| Compound | Space group | Method | Result |
|---|---|---|---|
| UAt4 | C2/m | r2SCAN+rVV10 | Bader volume averaged over U sites 23.1 Å3; Bader volume averaged over At sites 51.7 Å3 |
| Ba3GaAlSi2 | Imm2 | r²SCAN | Bader volume averaged over Ba sites 31.0 Å3; Bader volume averaged over Ga sites 28.2 Å3; Bader volume averaged over Al sites 17.2 Å3; Bader volume averaged over Si sites 39.7 Å3 |
| Ca2ZnGe2 | C2/m | r²SCAN | Bader volume averaged over Ca sites 14.8 Å3; Bader volume averaged over Zn sites 19.1 Å3; Bader volume averaged over Ge sites 30.9 Å3 |
| La2PdGa4Al3 | P-4m2 | r²SCAN | Bader volume averaged over La sites 23.0 Å3; Bader volume averaged over Pd sites 22.4 Å3; Bader volume averaged over Ga sites 24.0 Å3; Bader volume averaged over Al sites 12.4 Å3 |
| CeTlK2Cl6 | P21/c | r2SCAN+U | Bader volume averaged over K sites 22.6 Å3; Bader volume averaged over Tl sites 32.8 Å3; Bader volume averaged over Ce sites 20.0 Å3; Bader volume averaged over Cl sites 37.3 Å3 |
| NdS2 | P4/nmm | r²SCAN | Bader volume averaged over Nd sites 17.7 Å3; Bader volume averaged over S sites 23.6 Å3 |
| NaBiHgF6 | P3 | r²SCAN | Bader volume averaged over Na sites 8.5 Å3; Bader volume averaged over Bi sites 15.2 Å3; Bader volume averaged over Hg sites 16.1 Å3; Bader volume averaged over F sites 12.9 Å3 |
| Rh2Ni6Co | C2/m | r²SCAN | Bader volume averaged over Co sites 10.6 Å3; Bader volume averaged over Ni sites 10.7 Å3; Bader volume averaged over Rh sites 14.1 Å3 |
| Ti4C3 | C2/m | r²SCAN | Bader volume averaged over Ti sites 9.9 Å3; Bader volume averaged over C sites 13.6 Å3 |
| C6H12N6O10Zn | P-1 | r2SCAN+rVV10 | Bader volume averaged over Zn sites 9.0 Å3; Bader volume averaged over C sites 8.6 Å3; Bader volume averaged over O sites 15.8 Å3; Bader volume averaged over N sites 10.4 Å3; Bader volume averaged over H sites 2.9 Å3 |
| ordered AgGa0.5Al1.5 | P63/mmc | r²SCAN | Bader volume averaged over Ag sites 20.4 Å3; Bader volume averaged over Ga sites 20.1 Å3; Bader volume averaged over Al sites 12.7 Å3 |
| InPd | Cmcm | r²SCAN | Bader volume averaged over Pd sites 18.9 Å3; Bader volume averaged over In sites 16.9 Å3 |
| Ga2ZnAg4Ca | R-3m | r²SCAN | Bader volume averaged over Ca sites 14.4 Å3; Bader volume averaged over Ag sites 21.4 Å3; Bader volume averaged over Zn sites 13.2 Å3; Bader volume averaged over Ga sites 19.4 Å3 |
| Y2MgPd4Ge3 | P-4m2 | r²SCAN | Bader volume averaged over Y sites 16.2 Å3; Bader volume averaged over Mg sites 5.9 Å3; Bader volume averaged over Pd sites 22.5 Å3; Bader volume averaged over Ge sites 19.0 Å3 |
| Fe3Al (triiron aluminide) | P63/mmc | r²SCAN | Bader volume averaged over Fe sites 13.6 Å3; Bader volume averaged over Al sites 8.2 Å3 |
| NbTi3Ge2C2 | P3m1 | r²SCAN | Bader volume averaged over Ti sites 9.3 Å3; Bader volume averaged over Nb sites 13.1 Å3; Bader volume averaged over Ge sites 21.0 Å3; Bader volume averaged over C sites 12.6 Å3 |
| Ga3PSe3 | Pmn21 | r²SCAN | Bader volume averaged over Ga sites 14.8 Å3; Bader volume averaged over P sites 26.1 Å3; Bader volume averaged over Se sites 31.9 Å3 |
| Pd5PtSn4 | Immm | r²SCAN | Bader volume averaged over Pd sites 18.6 Å3; Bader volume averaged over Pt sites 21.3 Å3; Bader volume averaged over Sn sites 17.5 Å3 |
| SnGaY4N | Cmcm | r²SCAN | Bader volume averaged over Y sites 17.2 Å3; Bader volume averaged over Ga sites 41.0 Å3; Bader volume averaged over Sn sites 45.0 Å3; Bader volume averaged over N sites 15.4 Å3 |
| Al2Hf3 | P42/mnm | r²SCAN | Bader volume averaged over Hf sites 18.9 Å3; Bader volume averaged over Al sites 20.6 Å3 |
| AgMg4Ca5 | P4/mmm | r²SCAN | Bader volume averaged over Ca sites 17.7 Å3; Bader volume averaged over Mg sites 42.6 Å3; Bader volume averaged over Ag sites 40.3 Å3 |
| CuLa2Te4 | P21 | r2SCAN+rVV10 | Bader volume averaged over La sites 22.7 Å3; Bader volume averaged over Cu sites 15.8 Å3; Bader volume averaged over Te sites 37.5 Å3 |
| AuSr2O2F | R-3m | r²SCAN | Bader volume averaged over Sr sites 17.9 Å3; Bader volume averaged over Au sites 31.1 Å3; Bader volume averaged over O sites 15.6 Å3; Bader volume averaged over F sites 16.3 Å3 |
| TiAl2CaO6 | C2/c | r²SCAN | Bader volume averaged over Ca sites 12.4 Å3; Bader volume averaged over Al sites 3.4 Å3; Bader volume averaged over Ti sites 8.4 Å3; Bader volume averaged over O sites 16.2 Å3 |